{"compound": "gas-phase reaction GeCl3(NHEt) → GeCl3 + NHEt", "method": "PBE0-D3(BJ)", "Ge-N distance to the leaving ligand in the reactant [Å]": 1.793, "total Wiberg-Mayer bond order to the leaving ligand": 0.91, "relaxed force constant of the bond that breaks [N/m]": 350, "Bader charge on the leaving ligand in the reactant [e]": -0.43, "electronic dissociation energy to unrelaxed fragments [kJ/mol]": 334}
{"compound": "gas-phase reaction GeMe3(NMe2) → GeMe3 + NMe2", "method": "PBE0-D3(BJ)", "Ge-N distance to the leaving ligand in the reactant [Å]": 1.853, "total Wiberg-Mayer bond order to the leaving ligand": 0.83, "relaxed force constant of the bond that breaks [N/m]": 302, "Bader charge on the leaving ligand in the reactant [e]": -0.57, "electronic dissociation energy to unrelaxed fragments [kJ/mol]": 316}
{"compound": "the gas-phase reaction GeCl2(NCMe) → GeCl2 + MeCN", "system": "NCMe: acetonitrile", "method": "PBE0-D3(BJ)", "Ge-N distance to the leaving ligand in the reactant [Å]": 2.286, "total Wiberg-Mayer bond order to the leaving ligand": 0.36, "relaxed force constant of the bond that breaks [N/m]": 26, "Bader charge on the leaving ligand in the reactant [e]": 0.07, "electronic dissociation energy to unrelaxed fragments [kJ/mol]": 54}
{"compound": "the gas-phase reaction GeCl3(NMe2) → GeCl3 + NMe2", "method": "PBE0-D3(BJ)", "Ge-N distance to the leaving ligand in the reactant [Å]": 1.799, "total Wiberg-Mayer bond order to the leaving ligand": 0.88, "relaxed force constant of the bond that breaks [N/m]": 343, "Bader charge on the leaving ligand in the reactant [e]": -0.43, "electronic dissociation energy to unrelaxed fragments [kJ/mol]": 301}